Ta3Co3Sb4 (space group I-43d), element: Sb
functional: a learned potential, harmonic, on a structure that the potential relaxed and DFT didn't
lowest Γ-point optical phonon frequency from a machine-learned potential (negative if imaginary): 65 cm⁻¹
highest Γ-point phonon frequency without LO-TO splitting (machine-learning potential): 333 cm⁻¹
lowest phonon frequency at cell-doubling wavevectors from a machine-learning potential (negative if imaginary): 47 cm⁻¹
largest imaginary phonon frequency from a machine-learning potential (given as negative, 0 if none): 0 cm⁻¹
highest phonon frequency from a machine-learned interatomic potential: 335 cm⁻¹
⟨ω_ph⟩ (ML potential): 162 cm⁻¹

Rh2NbIn (space group Fm-3m)
functional: a learned potential, harmonic, on a structure that the potential relaxed and DFT didn't
lowest Γ-point optical phonon frequency from a machine-learned potential (negative if imaginary): 78 cm⁻¹
highest Γ-point phonon frequency without LO-TO splitting (machine-learning potential): 188 cm⁻¹
lowest phonon frequency at cell-doubling wavevectors from a machine-learning potential (negative if imaginary): 29 cm⁻¹
largest imaginary phonon frequency from a machine-learning potential (given as negative, 0 if none): -60 cm⁻¹
highest phonon frequency from a machine-learned interatomic potential: 207 cm⁻¹

Ag2GaTe2Br (space group I-4m2), element: Ag
functional: a learned potential, harmonic, on a structure that the potential relaxed and DFT didn't
lowest Γ-point optical phonon frequency from a machine-learned potential (negative if imaginary): 23 cm⁻¹
highest Γ-point phonon frequency without LO-TO splitting (machine-learning potential): 239 cm⁻¹
lowest phonon frequency at cell-doubling wavevectors from a machine-learning potential (negative if imaginary): 14 cm⁻¹
largest imaginary phonon frequency from a machine-learning potential (given as negative, 0 if none): 0 cm⁻¹
highest phonon frequency from a machine-learned interatomic potential: 244 cm⁻¹
⟨ω_ph⟩ (ML potential): 108 cm⁻¹

Lu6YOs3 (space group P4/mmm), element: Y
functional: a learned potential, harmonic, on a structure that the potential relaxed and DFT didn't
lowest Γ-point optical phonon frequency from a machine-learned potential (negative if imaginary): 25 cm⁻¹
highest Γ-point phonon frequency without LO-TO splitting (machine-learning potential): 160 cm⁻¹
lowest phonon frequency at cell-doubling wavevectors from a machine-learning potential (negative if imaginary): 6 cm⁻¹
largest imaginary phonon frequency from a machine-learning potential (given as negative, 0 if none): 0 cm⁻¹
highest phonon frequency from a machine-learned interatomic potential: 162 cm⁻¹
⟨ω_ph⟩ (ML potential): 110 cm⁻¹